DFT results

Within r²SCAN, HfTaB3 (101) (Cmcm) is found to have a surface formation energy of 3.19 J/m².
PtBi (102) (Pmma) was studied in optB86b-vdW (remark: perhaps lowered by a distortion), where its surface formation energy equals 0.74 J/m².